Simulation summary

When Mg2Cd3Se2Te3 [Imm2] is calculated with r²SCAN (remark: without LO-TO splitting), the highest zone-center phonon frequency is 291 cm⁻¹.